DFT results

Formula  Symmetry  Case  Functional  Remark  Result
beta-Ga2O3  C2/m  In on Ga's site next to Mg on Ga's site, charge -1, on the Ga site with 6 O at 1.94 to 2.07 Å, atom: O with 2 Ga at 1.84 to 2.01 Å, 1 Mg at 2.07 Å and 1 In at 2.17 Å, 2.1 Å from the defect  PBEsol ΔSCF on r2SCAN geometries  such values missed their lab check  O 1s XPS chemical shift vs. the equivalent site in the defect-free crystal -0.70 eV; O 1s XPS chemical shift vs. the mean of all oxygen sites in the defect-free crystal -0.59 eV
gas-phase dissociative electron attachment e⁻ + Zr(NCO)(NMe2)3 → Zr(NCO)(NMe2)2⁻ + NMe2  -  -  ωB97M-V//ωB97X-D3(BJ)  not checked against measurements  0 K thermochemical limit for the reaction 3.38 eV
Ge(100)-(2×1), with one OH and one H on each dimer, and every OH on the same side of the row, after replacing 1.6 OH per nm² by Cl  -  1.28 nm² cell  r2SCAN+rVV10  from a provisional projection  average back-bond ICOHP to Ge before surface modification (bonds that stay intact, surface Ge that receives 1 added Cl) -5.08 eV; mean ICOHP of the intact Ge–Ge back bonds after modification, for surface Ge bonded to 1 added Cl -5.01 eV
pristine InP (110) facet  -  N atom (in N2, which has no bond to the surface; bonded to N; one of 2 alike) of reacted N2O (split into N2 (with no bond to the surface) and O (on P)), at a coverage of 0.68/nm²  r2SCAN ΔSCF on r2SCAN+rVV10 geometries  not checked against measurements; other products may be lower; less sure, as electrons probably drifted into a level that the hole pulls down; a charge-transfer final state, so the main line may lie higher  N 1s binding energy shift relative to N bonded to N in gas-phase N2O -2.40 eV; N 1s binding-energy shift due to final-state effects (relative to N bonded to N in N2O gas) -3.10 eV
ordered Hf0.5Zr0.5O2  Pc  C–Sr complex (C_O–Sr_Hf), polar orthorhombic phase, Hf and Zr in alternate (001) planes, charge +1, spin 1/2, on the O site with 2 Hf and 2 Zr at a mean 2.19 Å, about C1 symmetry, nucleus: Zr with 7 O at 2.01 to 2.31 Å, 3.26 Å from the atom with the most spin  HSE06  this charge is never the stable one; the isotropic part lacks core polarization  axial hyperfine parameter b of ⁹¹Zr (defined by A∥ = a + 2b) -2.07 MHz
2-atom Pd nucleus on a Pt(111) substrate  -  lowest-energy geometry found, no chemical reaction with the support  PBEsol  the same calculation in r2SCAN+rVV10 missed its lab check  −E_form per atom of the adsorbed cluster, relative to isolated adatoms (positive = stable) 0.10 eV; detachment energy of one atom to an isolated adatom 0.20 eV; E/atom above the bulk metal 0.68 eV; binding energy per atom relative to free atoms (positive = bound) 3.77 eV
a single H adatom on Rh(100)  -  -  r2SCAN+rVV10  this method missed its lab check on barriers; the program warned about an electronic state  Ea for hopping along the fast-diffusion direction 0.062 eV
CO2 on CO-precovered (5.7 nm⁻²) Ni-terminated δ-Ni2Si(100), b<a<c  -  1.05 nm² surface supercell  r2SCAN+rVV10//rev-vdW-DF2  the same calculation in rev-vdW-DF2 missed its lab check on clean surfaces; it binds differently on the clean surface  adsorption energy difference from the bare surface (positive if weaker) 0.34 eV
the reaction Si(CH3)3(OC(CH3)(CHC(CH3)(O)))* → acac* + Si(CH3)3* on Co(0001)  -  acac: acetylacetonate  RPBE//rev-vdW-DF2  not checked against measurements  ΔE_rxn (species adsorbed separately) 0.06 eV
polar o-phase (Pca21) HfO2 (111) layer between two grounded Au (111) contacts  -  single-domain film of 6 cation layers, sharp interfaces, fcc Au electrodes strained to the film lattice, P relative to cubic fluorite  HSE06 band edges on the r2SCAN+rVV10 line-up  this method missed its lab check; the electrode is strained by up to 7.7%; an electrode reconstructed  electron injection barrier at the electrode from which the polarization points away 3.01 eV; Φn (P pointing toward the interface) 2.46 eV; p-type Schottky barrier with polarisation pointing away from the interface 3.10 eV; hole SBH at the interface on the head side of the polarization vector 3.66 eV
bare C54-TiSi2(001)  -  surface Ti atom (bonded to H and 8 Si, and to C of the adsorbate; level with the adsorbate-free surface's top heavy atom) beside intact adsorbed Ta(NtBu)(NEt2)3, coverage 0.64 per nm²  r2SCAN ΔSCF on r2SCAN+rVV10 geometries  its lab check passed, but had no case like this; the thin slab distorts; the surface is metastable, as it has a lower form; partly dissociated, with a bond stretched by over 18%; its calibration, in a metal, may not carry over; at best metastable, as a reacted form is lower; a bond of the surface opens  Ti 2p3/2 core-level binding energy (CLBE, Fermi-level reference, aligned to one measured peak) 453.74 eV
AlN  -  Ca–Hf complex (Ca_Al–Hf_Al), charge -1, spin 1/2, about C1 symmetry, nucleus: Al with 4 N at 1.84 to 1.93 Å, 3.07 Å from the atom with the most spin  DD-PBE0 on HSE06 geometries  the isotropic part lacks core polarization  ²⁷Al isotropic hyperfine coupling constant -4.01 MHz; ²⁷Al anisotropic hyperfine constant b (A∥ = a + 2b) 6.47 MHz
glassy Al2SiO5  -  reaction Si-O + H2 → Si-H + H-O of one molecule with one Si-O bond, after reaction, 1.64 Å bond chosen as representative, attacked SiO_4 site, leaving O bound to 1 Si and 2 Al at 128° and 132° to the reacting bond  r2SCAN+rVV10  a learned potential made the glass; other bonds change too  Bader charge on Si at the site of attack 3.07 e; partial charge (Bader) on the leaving O -1.52 e; QTAIM charge of the molecule's attacking H atom -0.64 e; transferred-H Bader charge 0.66 e
reaction Al(Me-amd)Cl* → Al(Me-amd)* + Cl* on Al-terminated Ni2Al3(10-11)  -  Me-amd: N,N'-dimethylacetamidinate  optB88-vdW//rev-vdW-DF2  the same calculation in rev-vdW-DF2 missed its lab check  reaction barrier measured from the adsorbed reactant 0.81 eV
the gas-phase dissociative ionization e⁻ + Mn(CF3)(CO)5 → Mn(CO)5⁺ + CF3 + 2 e⁻  -  -  ωB97M-V//ωB97X-D3(BJ)  not checked against measurements  0 K thermochemical limit for the reaction 9.76 eV
MoC  P-6m2  added Rh atom, in a C site, the original C pushed off it  r2SCAN  -  net Bader charge of rhodium -0.39 e; μ(Rh) 0 μ_B; defect relaxation volume 18.3 Å^3; shortest rhodium-carbon distance 2.03 Å; shortest rhodium-molybdenum distance 2.27 Å